First-principles data

* adsorbate-free Rh(111), surface Rh atom (bonded to 9 Rh, and to C of the adsorbate; 0.1 Å above the adsorbate-free surface's top heavy atom; one of 5 alike) beside the adsorbed product of the step Ru(dmbd)(CO)3 → Ru(dmbd)(CO)2* + CO* (dmbd = 2,3-dimethylbutadiene), surface coverage 1.01 nm⁻²: PBEsol ΔSCF on r2SCAN+rVV10 geometries (remark: its lab check passed, but had no case like this; the product may have lower forms) core-level Rh 3d5/2 binding energy (from the Fermi level, calibrated to one measured line) 306.90 eV, core-level Rh 3d5/2 binding-energy shift (relative to the substrate's own line) -0.32 eV